Compound, Space group, Functional, Result
PbSc2(SeO3)4, P1, r²SCAN, mean Bader basin volume (Pb) 23.9 Å³; mean Bader basin volume (Sc) 8.4 Å³; mean Bader basin volume (Se) 15.8 Å³; mean Bader basin volume (O) 15.7 Å³
LiSbSiO5, C2/c, r²SCAN, mean Bader basin volume (Li) 3.3 Å³; mean Bader basin volume (Sb) 8.5 Å³; mean Bader basin volume (Si) 2.8 Å³; mean Bader basin volume (O) 15.6 Å³
MgPt6Al, P4/mmm, r²SCAN, mean Bader basin volume (Mg) 4.9 Å³; mean Bader basin volume (Pt) 18.2 Å³; mean Bader basin volume (Al) 5.1 Å³
Cs2CaCd2Se4, C2/m, r²SCAN+rVV10, mean Bader basin volume (Cs) 38.0 Å³; mean Bader basin volume (Ca) 14.3 Å³; mean Bader basin volume (Cd) 20.6 Å³; mean Bader basin volume (Se) 37.8 Å³
SrAg2SiSe2S2, C2, r²SCAN, mean Bader basin volume (Ag) 21.3 Å³; mean Bader basin volume (Sr) 20.1 Å³; mean Bader basin volume (Si) 6.8 Å³; mean Bader basin volume (Se) 31.2 Å³; mean Bader basin volume (S) 28.3 Å³
Ti4ZnAlC2, P-6m2, r²SCAN, mean Bader basin volume (Ti) 10.1 Å³; mean Bader basin volume (Zn) 21.7 Å³; mean Bader basin volume (Al) 22.4 Å³; mean Bader basin volume (C) 13.0 Å³
LaIn2AlSe6, C2/c, r²SCAN+rVV10, mean Bader basin volume (La) 22.2 Å³; mean Bader basin volume (In) 21.0 Å³; mean Bader basin volume (Al) 6.6 Å³; mean Bader basin volume (Se) 35.3 Å³
GdRu4B4, I41/acd, r²SCAN, mean Bader basin volume (Gd) 14.8 Å³; mean Bader basin volume (Ru) 14.6 Å³; mean Bader basin volume (B) 7.9 Å³
Y3ZrSb5, P63/mcm, r²SCAN+rVV10, mean Bader basin volume (Y) 16.6 Å³; mean Bader basin volume (Zr) 15.8 Å³; mean Bader basin volume (Sb) 33.4 Å³
Ba3Sr2Au3, Cm, r²SCAN, mean Bader basin volume (Ba) 41.9 Å³; mean Bader basin volume (Sr) 36.3 Å³; mean Bader basin volume (Au) 54.7 Å³
Cs3As2S4, C2/c, r²SCAN+rVV10, mean Bader basin volume (Cs) 38.0 Å³; mean Bader basin volume (As) 23.5 Å³; mean Bader basin volume (S) 35.9 Å³
Mn3Rh2Se8, C2/m, r²SCAN, mean Bader basin volume (Mn) 11.0 Å³; mean Bader basin volume (Rh) 15.4 Å³; mean Bader basin volume (Se) 27.4 Å³
Cu2MnSe4, Imma, r²SCAN, mean Bader basin volume (Cu) 13.3 Å³; mean Bader basin volume (Mn) 10.3 Å³; mean Bader basin volume (Se) 25.4 Å³
Ni3Si, I4/mmm, r²SCAN, mean Bader basin volume (Ni) 10.3 Å³; mean Bader basin volume (Si) 10.9 Å³
GaSbO3, R-3, r²SCAN+rVV10, mean Bader basin volume (Ga) 6.7 Å³; mean Bader basin volume (Sb) 24.3 Å³; mean Bader basin volume (O) 13.8 Å³
YbAuAl, Pnma, r²SCAN, mean Bader basin volume (Yb) 16.5 Å³; mean Bader basin volume (Au) 33.8 Å³; mean Bader basin volume (Al) 11.6 Å³